{"compound": "Cl5Cs2OTa", "space_group": "I4mm", "system": "neutral vacant Cl site (VCl) (site 2 of 2), 36-atom cell", "method": "SOGGA11", "remark": "doubtful: the moment doesn't fit the electron count, so bands are partly filled on this k-mesh", "total magnetic moment per cell [μB]": 0.500, "maximum site-projected spin moment [μB]": 0.367}
{"compound": "Ba2SrAu6 intermetallic", "space_group": "P6/mmm", "system": "(10-10) facet, 7.1 Å film", "method": "DFT-PBEsol", "density of states within about 0.2 eV of the Fermi energy [states/eV per atom]": 0.287}
{"compound": "BaMgAu", "space_group": "P4/nmm", "method": "vdW-DF3-opt1", "remark": "doubtful: it includes the strain energy of another functional's geometry", "formation energy from the elements [eV atom⁻¹]": -0.6}
{"compound": "Mg3N2", "space_group": "R-3c", "system": "(11-20) surface, 8.1 Å film", "method": "DFT-HSE06", "γ_surf [J/m²]": 1.6}
{"compound": "Ta4CrCo7 intermetallic", "space_group": "P2/m", "system": "far pair", "method": "DFT-PBEsol", "density of states within about 0.4 eV of the Fermi energy [states/eV per atom]": 1.327, "defect pairing energy (negative when pairing is favourable) [eV]": -0.034}
{"compound": "BeCN2", "system": "(100) slab, about 9 Å thick (on the ordered crystal's own axes)", "method": "sX-LDA", "calculated smallest valence-to-conduction band gap at the same k-point [eV]": 5.083}
{"compound": "Tl2ZrF6", "space_group": "P-3m1", "system": "Cd substituting for Tl, 1 in 6", "method": "DFT-r2SCAN", "calculated widest band gap in the vicinity of the Fermi level [eV]": 2.713, "calculated energy gap between occupied and unoccupied states [eV]": 1.237}
{"compound": "Ti8Si (titanium silicide)", "space_group": "I4/mmm", "system": "(1 0 0) facet, 4.3 Å film", "method": "DFT-PBEsol", "density of states within about 0.2 eV of the Fermi energy [states/eV per atom]": 1.419}
{"compound": "FeCo4Al5", "space_group": "P4/mmm", "system": "(110) surface, 6.0 Å film", "method": "DFT-PBEsol", "density of states within about 0.2 eV of the Fermi energy [states/eV per atom]": 0.836, "spin polarization near the Fermi level [%]": -23.42, "maximum site-projected spin moment [μB]": 2.075}
{"compound": "Co4Ga3Ge (cobalt gallium germanide)", "space_group": "P4/mmm", "system": "(1 1 0) facet, 6.0 Å film", "method": "DFT-PBEsol", "mean nearest-neighbour distance [Å]": 2.408, "film thickness t from the outermost nuclear positions [Å]": 4.475, "shortest interatomic distance [Å]": 2.322}
{"compound": "MgZr3Co2 intermetallic", "space_group": "P4/mmm", "system": "(1 0 1) facet, 8.8 Å film", "method": "PET-OMat-S (machine-learned potential)", "γ_surf [J/m²]": 1.4}
{"compound": "TiTa3RuCo7 intermetallic", "space_group": "R3m", "system": "substitutional Fe impurity at the Ru site (FeRu), 1 in 4", "method": "DFT-PBEsol", "ΔE_sub [eV]": -0.1}
{"compound": "Mo5Ag intermetallic", "space_group": "P2/m", "system": "(1 0 0) facet, 8.0 Å film", "method": "HISS", "calculated VBM–CBM gap [eV]": 0.0}
{"compound": "Pt4Ag", "system": "(101) film, about 10 Å thick ({531} on the underlying cubic axes)", "method": "DFT-HSE06", "calculated VBM–CBM gap [eV]": 0.0}
{"compound": "La3NbO7", "space_group": "C2221", "lab value": "La3NbO7 (phase not stated): band gap = 3.9 eV (powder)", "method": "DFT-HSE06", "calculated widest band gap in the vicinity of the Fermi level [eV]": 4.494, "calculated energy gap between occupied and unoccupied states [eV]": 4.494}
{"compound": "Cr3Si-type Nb3Si", "system": "substitutional Ta impurity at the Nb site (TaNb), 1 in 24", "method": "r2SCAN+D3(BJ)", "density of states within about 0.4 eV of the Fermi energy [states/eV per atom]": 1.003}